## MgCdInBi (Pmmm, No. 47)
r2SCAN+D3(BJ)-ATM results
remark: doubtful
mixing enthalpy with respect to P4/mmm Mg₂InBi and P4/mmm Cd₂InBi: -14.46 meV/atom